Simulation summary

tetragonal Pb<sub>3</sub>In<sub>2</sub>O<sub>6</sub> in #139 by AM05 (remark: doubtful: it includes the strain energy of another functional's geometry) => formation energy -1.10 eV per atom
orthorhombic Au<sub>4</sub>CuGa in #65 by DFT (r2SCAN) => formation energy -0.08 eV per atom